DFT results

formula & functional & remark & valence offset (film less substrate) [eV] & conduction offset (film less substrate) [eV] \\
\hline
Pbcn Rh₂O₃(001)/P4₂/nmc HfO₂(100) heterojunction & r²SCAN+rVV10 with HSE06 band edges & - & 0.89 & -2.85 \\
I4̄2d CuGaSe₂(101)/I4̄2d ZnSnP₂(101) heterojunction, lattice match 2 & r²SCAN+rVV10 & this method missed its lab check & 0.03 & -0.69 \\